Computed values

1. Ba$_2$GeO$_4$ in P2$_1$/m, #11: r2SCAN principal component of the electric field gradient at the germanium site -1.11 ×10²¹ V/m², electric field gradient asymmetry η at the germanium nucleus 0.59, Ge quadrupolar coupling constant C$_Q$ (absolute value) 5.24 MHz, highest pure quadrupole resonance frequency of germanium 0.849 MHz
2. RbKCdF4 in I4mm: r2SCAN electron effective mass m* 0.54 mₑ